Simulation summary

* ordered NiHf0.5Zr0.5S3 [Fdd2]: r²SCAN+rVV10 density 5.07 g/cm³, energy above competing phases 84 meV/atom, cohesive energy 5.29 eV/atom
* AlCd4PTe4 [P21]: r²SCAN+rVV10 density 5.37 g/cm³, energy above competing phases 47 meV/atom, cohesive energy 2.78 eV/atom